r²SCAN predicts that the Nd-Zn compound NdZn11 in I41/amd, no. 141 (temperature: 1070, phases: melt) has a liquid density at 1070 K from ab initio molecular dynamics of 6.63 g/cm^3, a mean atomic diffusivity D in the liquid phase (AIMD, 1070 K) of 2.1 10⁻⁵ cm²/s and a N(EF) (liquid, 1070 K, AIMD) of 0.33 per eV and atom.